First-principles data

According to r2SCAN, Ti4CrTc5 (space group P4/mmm, no. 123) has a states at the Fermi level per eV per atom of its element (Ti 3d) of 0.45, a states at the Fermi level per eV per atom of its element (Cr 3d) of 0.63 and a states at the Fermi level per eV per atom of its element (Tc 4d) of 0.80.

At the r2SCAN level, strontium nitride hydride (space group Fd-3m, no. 227) shows a volume of 19.7 Å³/atom.